Calculated properties

r²SCAN predicts that AgAu8Ge2 (space group C2/m) has a DOS at the Fermi level (SOC included) of 0.31 per eV per atom. r2SCAN+rVV10 predicts that In2HfF6 (space group P-3m1) has an energy offset between the first and second valence bands of 0.73 eV. HSE06 gives TiNiSi-type TiPtGe a calculated band gap of 0.00 eV. r²SCAN gives LaRu3Ga2 (space group P6/mmm) (remark: metallic, and in good metals electrons carry most of the heat) a ratio of bulk modulus to shear modulus of 2.42, a longitudinal wave speed c_L of 5.10 km s⁻¹, a sound velocity v_T (shear mode) of 2.63 km s⁻¹, an average sound speed v_avg of 2.95 km s⁻¹, a T_D of 337 K and a theoretical minimum κ_L of 0.85 W m⁻¹ K⁻¹. r²SCAN gives orthorhombic Ca4AgInN2 (space group Amm2, #38) an Ag 4d electron count per atom (filled states) of 9.9, a centroid of the occupied Ag 4d PDOS (E_F = 0) of -4.85 eV, an In 5s electron count per atom (filled states) of 1.6, a centroid of the occupied In 5s PDOS (E_F = 0) of -5.35 eV, an In 5p electron count per atom (filled states) of 2.7 and a centroid of the occupied In 5p PDOS (E_F = 0) of -1.67 eV. r2SCAN+rVV10 predicts that trigonal Rb3HgGe2Br9 (space group P-3m1, #164) has an E_form of -1.14 eV per atom. r2SCAN+rVV10 predicts that rhombohedral Rb2K2HgBi2 (space group R-3m, #166) has a m_e* in the ab plane of 0.27 m_e and an effective electron mass in the c direction of 0.17 m_e. r²SCAN gives trigonal Sr2Mg12Ga7 (space group P-3, #147) an atomic volume of 22.5 A^3/atom. r²SCAN predicts that tetragonal Mg2ZnGa (space group P4/mmm, #123) has a second-order elastic constant C11 of 58.5 GPa, a second-order elastic constant C12 of 56.4 GPa, a second-order elastic constant C13 of 49.5 GPa, a second-order elastic constant C33 of 69.7 GPa, a second-order elastic constant C44 of 35.7 GPa and a second-order elastic constant C66 of 34.5 GPa. r2SCAN+rVV10 predicts that tetragonal ZnInSb2 (space group I-42d, #122) has a CIELAB lightness L* of 56, a CIE a* of -8, a CIELAB b* of -9 and a C* of 12. r2SCAN+rVV10 shifted to the HSE06 gap predicts that monoclinic TlIn2PaCl8 (space group P2/m, #10) has a calculated onset energy in excess of the band gap E_g of 0.24 eV, a photon energy hν at the 10 per micron onset of direct absorption of 2.23 eV, a direct absorption coefficient at 589 nm of 1.5 per μm and a η_max of an ideal 0.5 μm thick solar cell (direct transitions only) of 18.8 %. r2SCAN+rVV10 shifted to the HSE06 gap predicts that Cs2K3TlCl6 (space group C2/m) has a refractive index n (λ → ∞) of 1.65, an electronic dielectric constant of 2.73, an optical constant n at 589 nm of 1.68, a long-wavelength Δn of 0.010, an optical birefringence at 589 nm of 0.011 and a ν_d of 35. r2SCAN+U predicts that monoclinic BaLaCoTaO6 (space group Cm, #8) has a Co 3d electron count per atom (filled states) of 7.2, a barycentre of the filled part of the Co 3d band referenced to the valence band edge E_v of -2.52 eV, a Ta 5d electron count per atom (filled states) of 2.4, a barycentre of the filled part of the Ta 5d band referenced to the valence band edge E_v of -4.13 eV, an O 2p electron count per atom (filled states) of 5.0 and a barycentre of the filled part of the O 2p band referenced to the valence band edge E_v of -2.72 eV. r2SCAN+rVV10 gives monoclinic TbYNBr3 (space group C2/m, #12) a m*_DOS,h of 7.5 m_e, a N_V (300 K) of 5.1e+20 per cm³ and an energy offset between the first and second valence bands of 0.34 eV. r2SCAN+rVV10 predicts that orthorhombic Ac2OTe2 (space group Ibam, #72) has a d_NN(Ac–O) of 2.50 Å and a d_NN(Ac–Te) of 3.39 Å. HSE06 gives Ce3YN4 (space group Cmmm) a calculated band gap of 0.00 eV.